Simulation summary

With LDA, we obtain for polar orthorhombic HfO2 (Pca2₁) with N on 3.12% of anion sites, charge-compensated by vacancies on 1.56% of O sites (stress-free, Hf32O61N2 cell, uniform polarization reversal through the tetragonal structure) (remark: not checked against measurements) a ΔE_sw (switching barrier) of 63.9 meV per formula unit, an energy of the polarization-reversed state with respect to the starting state, for a fixed dopant arrangement of 14.7 meV per formula unit and a spontaneous polarization P_s (half the switched charge along c) of 52.6 μC/cm². Calculations on the Σ27 (115)[1-10] symmetric tilt grain boundary in fluorite CoSi2 with r²SCAN (remark: may include another fault beside the boundary; a lower structure may exist) yield a radius of the largest empty sphere, measured to the nearest atom center of 2.33 angstrom. With PBEsol, we obtain for Pbca Hf0.5Zr0.5O2 with 6.25% Sc cation-site substitution, 1.56% compensating O-site vacancies and 3.12% uncompensated O-site vacancies (stress-free, one quasi-random Hf15Zr15Sc2O61 cell) (remark: not checked against measurements) a ΔE relative to the polar Pca2_1 phase of -11.0 meV per formula unit. With r2SCAN+rVV10, we obtain for GeH4 on bare beta-Ga2O3(010) (coverage 0.73 per nm², intact) (remark: the surface is metastable, as it has a lower form; at best metastable, as a reacted form is lower in r2SCAN+rVV10) an adsorbate net charge from Bader analysis of 0.13 e and a vacuum-level change caused by the adsorbate of -0.65 eV. Calculations on an O atom (bonded to 1 In and 2 Ga; 2.80 Å from the defect) at an O vacancy (charge +2; the missing O was bonded to 1 In, 2 Ga and 1 Zn; nearest metals Ga at 2.3 Å, In at 2.4 Å, Ga at 2.5 Å, Ga at 2.8 Å and Zn at 2.9 Å) in a-InGaZnO4 with r²SCAN (remark: such values missed their lab check; a learned potential made the glass) yield a NQCC C_Q for ¹⁷O of 5.81 MHz and an EFG tensor asymmetry of 0.07. With rev-vdW-DF2, we obtain for CH3NH2 adsorbed on Si-terminated tetragonal MoSi2(112) a shortest N–Si bond length between adsorbate and surface of 1.99 angstrom, a C-H bond length of the adsorbed species of 1.10 angstrom, a C-N bond length of the adsorbed species of 1.49 angstrom and a N-H bond length of the adsorbed species of 1.03 angstrom. Calculations on the band of the symmetric Si-C stretch of CH3 bonded to Si (mixed with the motion of the slab's own bonds; one mode per cell) at the reacting site before the step O-H* + O-SiMe2(NMe2)* → (O)2SiMe2* + HNMe2 (earlier: SiMe2(NMe2)2 binds at O-H and loses NMe2 as HNMe2) on amorphous SiO2 with 4.1 OH per nm² (1.5 nm² cell) with r2SCAN+rVV10 (remark: such values missed their lab check in r2SCAN+rVV10; one small patch, and a learned potential made the glass; less sure, as it couples to atoms that were held) yield a band position (harmonic approximation) of 718 cm⁻¹. Calculations on C15 ZrMo2 (space group Fd-3m, No. 227) (r2SCAN structure) with HSE06 yield a G/A (ballistic) across (001) of 0.576 ×10¹⁵ S/m², a G/A (ballistic) across (110) of 0.583 ×10¹⁵ S/m² and a G/A (ballistic) across (111) of 0.571 ×10¹⁵ S/m².